Computed values

formula, case, method, remark, result
"4H-SiC(0001), with one H on each top Si atom, after adsorbing 4.1 H per nm²", "removal of one surface atom as SiH4(g), 0.98 nm² cell", rev-vdW-DF2//r2SCAN+rVV10, "not checked against measurements; a rebuilt layer, which a real surface needn't reach; an upper bound; on the hexagonally stacked one of this polytype's two terraces", "energy of removal at the most favourable site found, using surface ligands where any are needed 1.50 eV"
amorphous indium gallium zinc oxide with an atomic ratio of In:Ga:Zn = 5:1:6, "O atom (bonded to 3 In and 1 Ga; 3.23 Å from the defect) at an O vacancy holding one H (charge +1; as H on metal; the missing O was bonded to 2 In and 2 Zn; nearest metals Zn at 2.0 Å, In at 2.2 Å, Zn at 2.2 Å, In at 2.3 Å and Ga at 3.7 Å)", DFT (r2SCAN), such values missed their lab check; a learned potential made the glass, NQCC C_Q for ¹⁷O 2.82 MHz; electric-field-gradient (EFG) asymmetry η 0.22